crystal & symmetry & case & theory & surface relaxation Δz of the outer Pd atoms (relative to the slab center, outward positive) [Å] \\
\hline
FePd2 & I4/mmm & (001) surface, ending in Pd over Fe & r2SCAN meta-GGA & -0.04 \\